- ScZrCoRu in F-43m: r²SCAN ħω_p 4.21 eV, square root of the mean-square Fermi velocity 6.05 ×10⁵ m/s, bulk resistivity × electron mean free path 17.1 ×10⁻¹⁶ Ω m²